Within rigid-ion Morse (force field), ordered Mg0.25Zn0.75O (space group P3m1, trigonal) ((11-20) in-plane biaxial strain of -1.2%) is found to have an energy relative to the unstrained cell of 1.412 meV/atom and a mean in-plane stress, positive in tension of -1.540 GPa.